formula, system, method, remark, log10 of the rate constant from the adsorbed state in s⁻¹ at 250 °C
methylated amorphous SiO2 with 2.8 Si-CH3/nm² and 1.4 OH/nm² (model of SiOCH), "reaction Ru(acac)2(CO)2 → Ru(acac)2(CO)* + CO (Ru(acac)2(CO)2 = bis(acetylacetonato)dicarbonylruthenium) at a full inhibitor layer of acetic acid (bound by AcOH + OH* → C2H3O2* + H2O; 0.7 per nm²), supercell area 1.45 nm², p_gas = 10 Pa", transition-state theory on optB88-vdW//r2SCAN+rVV10, not checked against measurements; crowded by its periodic images; one patch of a glass that a learned potential made; the slab may have a lower form; with estimated vibrations, -9.0
amorphous HfO2 with 6.7 OH/nm², "reaction O-H* + Hf(NEtMe)4 → O-Hf(NEtMe)3* + HNEtMe (Hf(NEtMe)4 = tetrakis(ethylmethylamido)hafnium), supercell area 1.19 nm², p_gas = 10 Pa", transition-state theory on rev-vdW-DF2//r2SCAN+rVV10, this method missed its lab check on sticking probabilities; an upper limit; crowded by its periodic images; includes a rearrangement of the surface; one patch of a glass that a learned potential made, 12.5
bare Cu(111), "reaction HfCl4 → HfCl3* + Cl* at a full inhibitor layer of benzoic acid (bound by PhCOOH → C7H5O2* + ½ H2; 5.4 per nm²), less one molecule per cell,, 1.48 nm² cell, gas at 10 Pa", transition-state theory on optB88-vdW//r2SCAN+rVV10, "not checked against measurements; from a constrained structure, not a true saddle; the inhibitors move aside, over an unknown barrier; the top may be a constrained point on the way into the layer; with estimated vibrations", -0.2